First-principles data

compound  space group  theory  result
C6H6ClN5  No. 4  r²SCAN+rVV10  mean electron mass 6.40 electron masses
KNdPdO3  No. 12  r2SCAN  bulk over shear modulus 1.78; longitudinal sound speed 4.91 km/s; transverse sound speed 2.78 km/s; mean sound speed 3.10 km/s; Debye temperature 369 K; minimum lattice thermal conductivity 0.93 W/(m K)
LaNi2Sb2  No. 129  r2SCAN  interband ε2 (3 eV) 11; interband ε2 (5 eV) 8.9
U3Ni3Sn4  No. 220  r2SCAN  wavelength (dip in reflectance) 410 nm; reflectance (dip in reflectance) 43 %
HIO3  No. 19  r²SCAN + SOC  valence spin splitting 31 meV; conduction spin splitting 110 meV; conduction spin splitting coefficient α 0.65 eV Å
C8H7BaNO5  No. 2  r²SCAN+rVV10  electron mass (at 18° from b) 1.8 m_e; electron mass (at 11° from c) 2.0 m_e; electron mass (at 18° from the normal to the bc plane) 17 m_e
YCu3  Pmmn  r2SCAN  interband ε2 (3 eV) 8.1; interband ε2 (5 eV) 5.7
ZrTiMoPt  No. 216  r2SCAN  absorption of a small sphere in water (400 to 700 nm) 9.0 μm²/μm³; absorption of a small sphere in water (700 to 1350 nm) 3.4 μm²/μm³
SrPd4AlSn2  No. 166  r2SCAN  absorption of a small sphere in water (400 to 700 nm) 32 μm²/μm³; absorption of a small sphere in water (700 to 1350 nm) 4.3 μm²/μm³
Na3Cr3SiSe8  No. 166  r2SCAN  electron density of states mass 0.58 m_e; effective density of conduction states at 300 K 1.1e+19 per cm³; distance to the next conduction band of its spin 0.49 eV; hole mass 0.86 m_e; hole density of states mass 1.7 m_e; effective density of valence states at 300 K 5.6e+19 per cm³
RaBPO5  No. 154  r2SCAN  mean electron mass 0.44 electron masses
C17H18N2O  No. 2  r²SCAN+rVV10  energy of formation -0.1 eV per atom
NaTlRuCl6  No. 5  r²SCAN+rVV10  mean electron mass 39.00 electron masses
La4Cu3O4S4  No. 121  r2SCAN  bulk modulus 82 GPa
ZrCoGe  No. 129  r2SCAN  log moment slope with log volume 3.20; hydrostatic bulk modulus 122 GPa
AgTiF6  P-1  r2SCAN  distance to the next valence band of its spin 0.22 eV
IrAsSe  Pca21  GW (G0W0 from r²SCAN)  computed least direct gap 2.46 eV; quasiparticle weight at valence top 0.79; quasiparticle weight at conduction bottom 0.79; computed band gap with spin-orbit coupling 1.72 eV; computed least direct gap with spin-orbit coupling 2.35 eV
La5Si2C2  Pbam  r2SCAN  field gradient Vzz (Si) -1.92 ×10²¹ V/m²; field gradient's asymmetry (Si) 0.56; field gradient Vzz (C) -3.32 ×10²¹ V/m²; field gradient's asymmetry (C) 0.32
Ba2Ni3As4  No. 69  r2SCAN  colour CIELAB (L*) 71; colour CIELAB (a*) -1; colour CIELAB (b*) -2; colour CIELAB (C*) 2
Li3MnTeO6  No. 5  r²SCAN+U  energy of formation -1.9 eV per atom
CaAgSn2  No. 139  r2SCAN  interband ε2 (3 eV) 7.7; interband ε2 (5 eV) 4.1
Cs2TiTe3  No. 63  r²SCAN+rVV10  mean Bader basin volume (Cs) 41.0 Å³; mean Bader basin volume (Ti) 12.0 Å³; mean Bader basin volume (Te) 51.9 Å³
LiY4S5  No. 87  r2SCAN  absorption of a small sphere in water (400 to 700 nm) 40 μm²/μm³; absorption of a small sphere in water (700 to 1350 nm) 9.6 μm²/μm³
Ir3PtB3  No. 148  r2SCAN  resistivity times mean free path along worst axis 42.7 ×10⁻¹⁶ Ω m²
Zr4PdAg  No. 123  r2SCAN  states at the Fermi level 0.46 per eV per atom
Y6Rh2Sn  Immm  r2SCAN  mean interband ε2 from 800 to 2500 nm 35
Cu2Au8Ga  No. 12  r2SCAN  permittivity at 633 nm (ε1) -12; permittivity at 633 nm (ε2) 8.3
LiMgIn2Br5  No. 36  r²SCAN+rVV10  electrons per atom (filled shells, In 5s) 1.9; band centre from the valence band top (filled shells, In 5s) -2.75 eV; electrons per atom (filled shells, In 5p) 0.9; electrons per atom (filled shells, Br 4p) 5.6; band centre from the valence band top (filled shells, Br 4p) -3.04 eV
La2MgZr  P4/mmm  r2SCAN  electrons per atom (filled shells, La 5d) 2.7; band centre from the Fermi level (filled shells, La 5d) -1.18 eV; electrons per atom (filled shells, La 4f) 0.1; band centre from the Fermi level (filled shells, La 4f) -0.65 eV; electrons per atom (filled shells, Zr 4d) 2.9; band centre from the Fermi level (filled shells, Zr 4d) -0.87 eV
Tl3CeY3Se8  No. 166  r²SCAN+rVV10  field gradient Vzz (Tl) -6.14 ×10²¹ V/m²; field gradient's asymmetry (Tl) 0.05; field gradient Vzz (Y) 1.18 ×10²¹ V/m²; field gradient's asymmetry (Y) 0.27
Zr2Mn3Fe  No. 5  r2SCAN  net moment 0.0 μB per atom
LuCoSn  No. 62  r2SCAN  elastic constant (C11) 130 GPa; elastic constant (C12) 44.5 GPa; elastic constant (C13) 47.7 GPa; elastic constant (C22) 176 GPa; elastic constant (C23) 57.2 GPa; elastic constant (C33) 132 GPa